Simulation summary

Compound, Symmetry, Case, Method, Remark, Formation energy [eV]
ordered In0.5Al0.5N, No. 31, "neutral missing nitrogen atom (site 2 of 4), 32 atoms per supercell, pure elements as reference", SOGGA11, doubtful: it includes the strain energy of another functional's geometry, 1.47
Mg2CrMn3S8, R-3m, "neutral S vacancy (next to 1 Cr, 1 Mg and 2 Mn), 28-atom cell, from the pure elements", PBEsol, -, 2.69
Ni2Cu3Al3, P-62m, "neutral Cu vacancy, 24-atom cell, from the pure elements", r2SCAN, -, 1.02
Zn2Mg2CsAs3, No. 115, "neutral arsenic on the magnesium site, 32 atoms per supercell, pure elements as reference", GAM, doubtful: it includes the strain energy of another functional's geometry, 1.67